DFT-r2SCAN predicts that an O atom (bonded to 2 In and 1 Ga; 2.46 Å from the defect) at an O vacancy holding one H (charge -1; as H on metal; the missing O was bonded to 3 In; nearest metals In at 1.9 Å, In at 2.0 Å, In at 2.4 Å, In at 3.0 Å and Ga at 3.5 Å) in amorphous InGaZnO_x (In/Ga/Zn molar ratio 3/2/1) (remark: not checked against measurements; a learned potential made the glass; metals trap two of the electrons, and in HSE06 such forms are almost never as stable as charge +1; without the cell's charged background, about 0.2 eV higher per unit of positive charge; with the core hole its sign may differ) has an initial-state O 1s binding energy relative to the average for oxygen in the defect-free film of -0.01 eV and an initial-state O 1s core-level binding energy shift relative to the same atom in the defect-free structure of 0.01 eV.

PBEsol + non-self-consistent spin-orbit coupling on rescaled r2SCAN geometries predicts that an isolated [10-10] nanowire with a diameter of 0.77 nm, made of rhenium (space group P6_3/mmc, no. 194) (15 atoms/cell) has a g(EF), electronic density of states per atom at the Fermi level of 0.896 states/(eV atom).

DFT-r2SCAN predicts that the Mg-C pair (Mg_Si–C_i) in 4H-silicon carbide (space group P6_3mc, no. 186) (quasi-cubic (k) Si site, total magnetic moment 1 μB for q = +1 and 0 μB for q = 0, metastable configuration for q = +1) (remark: one charge would lose its carrier to a band; such barriers missed their lab check, and real ones can be far lower) has a classical barrier for hole capture at charge state 0 (configuration-coordinate diagram) of 0.06 eV and an Eb (Marcus), hole capture, q = 0 of 0.06 eV.

optB88-vdW on rev-vdW-DF2 geometries gives an ordered monolayer of the phosphonic acid C10H6F17O3P (R-PO(OH)2 → RPO3H* + ½ H2, R = 1H,1H,2H,2H-perfluorodecyl) on bare Cu(110) (2.79 molecules per nm², 1 per cell) (remark: this kind of calculation missed its lab check; such changes were mostly too negative; noisy by about 0.05 eV; a thicker slab binds a little more weakly) a work function shift ΔΦ on coating of 0.12 eV.

r2SCAN+rVV10 predicts that a wurtzite Al0.86B0.14N(0001) capacitor with short-circuited Pt(111) electrodes (8 cation planes thick, ordered alloy with zigzag chains of the rarer cation, fcc Pt strained to fit the film, abrupt single-domain model, at the interface the polarization points away from) (remark: not checked against measurements; an electrode reconstructed) has a surface density of contacts between the film's N and the electrode's Pt of 12.6 per nm², a shortest N(film)–Pt(electrode) distance of 2.10 Å, a mean contact distance d(N_film–Pt_electrode) of 2.17 Å, a surface density of contacts between the film's Al and the electrode's Pt of 16.1 per nm², a shortest Al(film)–Pt(electrode) distance of 2.65 Å and a mean contact distance d(Al_film–Pt_electrode) of 2.90 Å.

PBEsol ΔSCF on r2SCAN geometries predicts that B on Al's site next to Li on Al's site in wurtzite AlN (space group P63mc) (charge -2, atom: Li with 4 N at 2.01 to 2.12 Å, part of the defect) (remark: such values missed their lab check, which had only other elements) has a Li 1s XPS chemical shift vs. Li on the Al site (q = -2) of 0.18 eV.

TASK predicts that an oxygen vacancy near the a-SiO2/β-Ga2O3(010) interface (site with 3 Ga nearest neighbours, 3.7 Å into β-Ga2O3 from interface 1) (remark: one site in one model; a metastable level in HSE06; the same calculation in HSE06 missed its lab check) has a thermodynamic transition level ε(+2/+1) relative to the β-Ga2O3 VBM of 2.46 eV and a thermodynamic transition level ε(+1/0) relative to the β-Ga2O3 VBM of 2.09 eV.

DD-PBE0 on HSE06 geometries predicts that the C-Ti pair (C_O–Ti_Ga) in monoclinic gallium oxide (charge 0, spin 1/2, on the Ga site with 6 O at a mean 2.00 Å and the O site with 3 Ga at a mean 1.87 Å, about Cs symmetry, nucleus: Ti with 1 C at 1.91 Å and 5 O at 1.92 to 2.15 Å, part of the defect, 1.91 Å from the atom with the most spin) (remark: not checked against measurements; this charge is never the stable one) has a ⁴⁷Ti quadrupolar coupling constant of -45.9 MHz.

r2SCAN on PBEsol geometries predicts that tungsten atoms randomly occupying titanium lattice sites in titanium disilicide (space group Fddd, no. 70) (2.9 defects per 100 lattice sites, i.e. 9% of the Ti sublattice) has an estimated relative weight of Ti states in the Fermi-level PDOS of 77 %, an estimated relative weight of Si states in the Fermi-level PDOS of 17 % and an estimated relative weight of W states in the Fermi-level PDOS of 6 %.

r2SCAN+rVV10 predicts that the (10-10) surface of wurtzite (P63mc) GaN (with water at a chemical potential of -1.5 eV from a free molecule's energy at 0 K, lowest termination found) (remark: not checked against measurements) has a H2O surface density of 6.1 H2O per nm².

DD-RSH-CAM predicts that an Ir dopant on a Pb site in clausthalite (lead selenide) has a dNN(Ir–Se) at q = +1 of 2.52 Å and a displacement of Ir from the lattice site in charge state +1 of 0.01 Å.

DFT-r2SCAN predicts that Ge diffusion along the coincidence-site-lattice interface between Ru(0001) and Ti-terminated TiN(111) (periodic interface cell with 16:13 surface cells, 13.9° between the lattices, TiN strain 0.3% × 0.3%) (remark: this method missed its lab check; an idealized interface) has a relative stability of substitutional Ge (energy above the lowest-energy Ge state there) of 0.00 eV and a substitutional germanium–ruthenium vacancy pair energy relative to the most stable germanium state there of 1.35 eV.

HSE06 on r2SCAN geometries gives an O atom (bonded to 2 In and 2 Zn; 2.97 Å from the defect) at interstitial H (charge +1; as a hydroxyl; nearest metals Zn at 2.4 Å, Zn at 2.5 Å, Zn at 2.5 Å, In at 2.6 Å and Zn at 2.6 Å) in amorphous In-Zn oxide (In:Zn = 1:2) (remark: such values missed their lab check; a learned potential made the glass) a NQCC C_Q for ¹⁷O of 2.46 MHz.

HISS gives interstitial O near the interface of amorphous HfO2 on amorphous Al2O3 (1.9 Å into the amorphous Al2O3 from interface 1, bonded to 1 Al + 2 Hf at charge +2, bonded to 2 Al + 1 Hf at charge -2, Fermi level at the VBM of amorphous HfO2, against O2 molecules) (remark: one site in one model; the defect moves or rebonds away from this site; its depth differs with its charge; not checked against measurements) a formation energy for a defect charge of -1 of 3.91 eV.

HSE06 on r2SCAN geometries gives an O atom (bonded to 4 In at 2.11 to 2.31 Å) in amorphous In-Ga-Zn oxide (In:Ga:Zn = 10:1:1) (defect-free, quenched sample 6) (remark: such values missed their lab check; a learned potential made the glass) a NQCC C_Q for ¹⁷O of -2.11 MHz.

HSE06 on r2SCAN geometries predicts that an O atom (bonded to 4 In; 3.20 Å from the defect) at an O vacancy (charge +2; the missing O was bonded to 3 In and 1 Zn; nearest metals Zn at 2.1 Å, In at 2.2 Å, In at 2.4 Å, In at 2.6 Å and In at 3.5 Å) in amorphous In-Ga-Zn oxide (In:Ga:Zn = 2:1:3) (remark: such values missed their lab check; a learned potential made the glass; includes a lasting rearrangement of the glass) has a NQCC C_Q for ¹⁷O of -2.55 MHz.

r2SCAN+rVV10 on r2SCAN geometries gives the recoil ejection of SiO3 from the surface of initially bare β-Si3N4(10-10), then modified (2 N replaced by 3 O: 6.0 per nm²) (kick along the outward normal to the group SiO3 as a whole with ligands that it shared with its neighbours, which has 1 Si-O and 3 O-Si bonds to the surface and whose Si lies 2.42 Å below the highest atom, 1.32 nm² cell at 0 K) (remark: not checked against measurements) an unrelaxed binding energy of SiO3 (cost of removal as a neutral unit, all atoms fixed) of 21.39 eV.

RPBE on r2SCAN geometries gives the recoil ejection of H from the surface of clean Ge(100)-p(2×2) buckled-dimer surface after addition of 1.6 HCl per nm² (1.28 nm² slab at 0 K, H launched along the outward normal from 0.51 Å below the top atom, 1 bond to substrate Ge) (remark: the same calculation in r2SCAN missed its lab check on differences between elements' cohesive energies) an unrelaxed binding energy of H (cost of removal as a neutral atom, all atoms fixed) of 2.92 eV.

optB86b-vdW on r2SCAN geometries gives vacancy-mediated Cd diffusion in titanium silicon carbide (space group P6_3/mmc, no. 194) (replacing silicon, with a silicon-site vacancy as its partner) (remark: not checked against measurements) a vacancy–solute binding energy, positive for attraction of -0.03 eV.

HISS predicts that Ti on Al's site near the interface of amorphous Al2O3 on amorphous InGaZnO4 (1.3 Å into the amorphous Al2O3 from interface 1) (remark: one site in one model; shallow levels aren't counted) has a thermodynamically stable charge state with EF at the valence band maximum of amorphous InGaZnO4 of 1 e and a stable charge state with the Fermi level at the conduction band minimum of a-InGaZnO4 of 0.00 e.

DFT-r2SCAN predicts that a Pd dopant on an Al site in Al3 Ni2 (space group P-3m1, no. 164) (energetically preferred site among the inequivalent ones) (remark: not checked against measurements) has a heat of solution of palladium (references: bulk Pd and bulk Al) of 1.03 eV.

LAK on r2SCAN geometries gives an In atom (bonded to 6 O; 3.83 Å from the defect) at interstitial H (charge -1; as H on metal; nearest metals In at 1.8 Å, In at 2.3 Å, In at 2.4 Å, In at 3.6 Å and In at 3.7 Å) in amorphous InZnO_x (In/Zn = 5/1) (remark: such values missed their lab check, which had only other elements; a learned potential made the glass; usually not the lowest form at this charge; includes a lasting rearrangement of the glass) a C_Q(¹¹⁵In) of 121 MHz.

harmonic transition-state theory on r2SCAN+rVV10//rev-vdW-DF2 gives the reaction Al(N(CH3)2)2Cl* → Al(N(CH3)2)2* + Cl* on Al/Cu-terminated θ-CuAl2(101) (remark: the same calculation in rev-vdW-DF2 missed its lab check on barriers) a log10 kf(200 °C) in s⁻¹ of 6.9, a log10 kf(300 °C) in s⁻¹ of 8.2, a log10 kf(400 °C) in s⁻¹ of 9.1, a log₁₀(k_−1/s⁻¹), reverse step, per site with θ = 1 for each reacting adsorbate, T = 300 °C of 11.4 and a log10 of the fraction of gas-phase collisions with the surface that lead to reaction at 300 °C of 0.0.

harmonic transition-state theory on optB88-vdW//rev-vdW-DF2 predicts that the reaction MoO2(acac)2* → MoO2(CH3C(O)CC(CH3)O)(acac)* + H* on Mo(110) precovered with 24.0 B per nm² (1.75 nm² cell, acac: acetylacetonate) (remark: the same calculation in rev-vdW-DF2 missed its lab check on clean surfaces' barriers; the barrier may be too high, as the path starts above the reactants' lowest state; the search may have missed a lower arrangement of the layer; may be too fast, as any rise to the separated fragments isn't counted) has a log10 of the fraction of gas-phase collisions with the surface that lead to reaction at 300 °C of 0.0.

rev-vdW-DF2 predicts that SiHCl2 adsorbed on a Ni/Si-terminated NiSi(111) slab already carrying 1.9 Me-amd per nm² (1.54 nm² cell, Me-amd: N,N'-dimethylacetamidinate) (remark: this method missed its lab check on clean surfaces; the layer rearranges into a higher form than its reference, and a lower one may exist; the search may have missed a lower arrangement of the layer) has an E_form (ref. HCl(g), SiH4(g), H2(g)) of -2.76 eV.

CCSD(T)//ωB97X-D3(BJ) predicts that the gas-phase dissociative electron attachment e⁻ + Mg(OH)(OtBu) → Mg(OH)⁻ + OtBu (remark: not checked against measurements) has a thermodynamic threshold (T = 0 K) of 3.13 eV.

DFT-HSE06 predicts that a Mn dopant on a Ge site in rutile germanium dioxide (charge 0, spin 3/2, about D2h symmetry, nucleus: O with 3 Ge at 1.88 to 1.92 Å, 4.32 Å from the atom with the most spin, mean of 2 alike) has a ¹⁷O principal hyperfine coupling constant (smallest in magnitude) of 0.06 MHz, a ¹⁷O HFC principal value Aii (second largest in magnitude) of 0.11 MHz, a ¹⁷O HFC principal value Aii (greatest in magnitude) of 0.80 MHz and a core-polarization contribution to the ¹⁷O isotropic hyperfine coupling constant of -0.25 MHz.

r2SCAN+rVV10 gives one N2 molecule on free-standing monolayer h-BN with a divacancy (remark: r2SCAN+rVV10 missed its lab check on the few such cases measured; bonds of the sheet break open; one such state, which may not be the lowest) an energy of the chemisorbed state relative to the free gas molecule of -5.34 eV.

PBEsol on rescaled r2SCAN geometries predicts that an isolated [0001] nanowire with a diameter of 0.82 nm, made of vanadium disilicide (space group P6_222, no. 180) (periodic V9Si18 cell of 27 atoms, current parallel to the wire, at 300 K) (remark: not checked against measurements; another spin state competes) has a ballistic conductance at -0.2 eV relative to the Fermi level of 2.06 G₀, a ballistic conductance at -0.1 eV relative to the Fermi level of 1.67 G₀, a ballistic conductance at +0.1 eV relative to the Fermi level of 1.49 G₀ and a ballistic conductance at +0.2 eV relative to the Fermi level of 2.62 G₀.

binary-encounter-Bethe (BEB) theory on G0W0 levels//ωB97X-D3(BJ) gives gaseous BHEt2 (name: diethylborane) (remark: this method missed its lab check) a maximum total ionisation cross section by electron impact of 14.7 Å².

DFT-HSE06 predicts that a Re dopant on an Al site in sapphire (alumina) (lowest-energy configuration for each charge state) (remark: not checked against measurements) has a relaxation volume in charge state -1 with the Fermi level at the valence band maximum of 10.1 Å^3 and an Ω_rel for q = -1 with EF at the conduction-band minimum of 1.9 Å^3.

HSE06 on r2SCAN geometries gives an O atom (neighbours Ga at 1.85 Å (which has 3 O), Ga at 1.87 Å (4 O), Zn at 1.94 Å (4 O); 2.4 Å from the defect) at an O vacancy with one H 3.2 Å away (charge 0; as H on metal; the missing O was bonded to 2 Ga and 1 Zn; the metals nearest to the vacant site are Ga at 1.6 Å, Zn at 1.7 Å, Zn at 2.6 Å, Ga at 3.1 Å and Ga at 3.2 Å) in amorphous GaZnO_x (Ga/Zn = 1/1) (remark: a learned potential made the glass; this form is never the stable one in HSE06) an atomic s spin population ρs in the PAW sphere of 0.002 electrons and an on-site p spin magnetisation within the PAW radius of 0.037 electrons.